Calculated properties

According to HSE06-D3(BJ)//r2SCAN+rVV10, the reaction AcOH → OAc* + H* (by O-H scission, opening one of the surface's Si-Si bonds; AcOH = acetic acid) on dimerized Si(100)-(2×1) surface saturated with one H atom per dimer atom (1.18 nm² cell) (remark: not checked against measurements) has an energy of the adsorbed products relative to the separated reactants of -0.68 eV.
At the r2SCAN with HSE06 band edges level, a substitutional As impurity at the O site (As_{O}) in wurtzite beryllium oxide (space group No. 186) (with the pure elements as reservoirs) (remark: not converged with the cell's size; not checked against measurements) shows a formation energy with the Fermi level at midgap of 12.81 eV and a stable charge state q at midgap E_F of 0.00 e.
At the rev-vdW-DF2 level, an isolated F adatom on single-layer WSe₂ (remark: the same calculation in r2SCAN+rVV10 missed its lab check on barriers) shows a surface migration energy by the hopping mechanism, easiest direction of 0.081 eV.
At the PBE0-D3(BJ)//ωB97X-D3(BJ) level, the reactant complex of the gas-phase abstraction Mo((CH3)3CN)2(N(CH3)2)2 + H → Mo(CH3C(CH2)(CH3)N)((CH3)3CN)(N(CH3)2)2 + H2 (doublet) (remark: not checked against measurements) shows an enthalpy minus the summed enthalpies of the isolated reactants, all at 298 K of -42.4 kJ/mol.
At the DFT-r2SCAN level, a substitutional Pd impurity at the Al site (Pd_{Al}) in sapphire (alumina) (in its lowest form at each charge) (remark: not checked against measurements) shows a relaxation volume in charge state 0 of 7.7 Å³.
According to r2SCAN+rVV10, a free-standing Hf₀.₅Zr₀.₅O₂ slab (parent phase: monoclinic P21/c, orientation: (011), cation layers: 10) (Hf and Zr in alternate planes, bare) (remark: not checked against measurements) has an effective coordination number in cation layer 1 from the surface, averaged over both faces of 5.25, an effective coordination number in cation layer 2 from the surface, averaged over both faces of 6.45, an effective coordination number in cation layer 3 from the surface, averaged over both faces of 6.8, an effective coordination number in cation layer 4 from the surface, averaged over both faces of 6.75 and an effective coordination number in cation layer 5 from the surface, averaged over both faces of 6.8.
According to DFT-r2SCAN, an H atom (of a hydroxyl; nearest O at 0.980 and 2.03 Å; its O has Ga at 1.93 Å (which has 4 O), Zn at 2.05 Å (4 O), In at 2.24 Å (6 O)) at interstitial H (charge +1; as a hydroxyl; nearest metals Ga at 2.4 Å, Zn at 2.6 Å, In at 2.7 Å, Ga at 2.8 Å and In at 2.9 Å) in In-Ga-Zn oxide (amorphous, 2:2:1 metal atomic ratio) (remark: such values missed their lab check, which had only other elements; a learned potential made the glass) has a C_Q(²H) of 0.250 MHz and an EFG asymmetry parameter η of 0.02.
At the r2SCAN+rVV10//rev-vdW-DF2 level, the reaction SiF* + H* → HF* + Si* on Si-terminated Mo5Si3(110) (remark: the same calculation in rev-vdW-DF2 missed its lab check) shows an activation barrier with respect to the separately adsorbed reactants of 2.73 eV.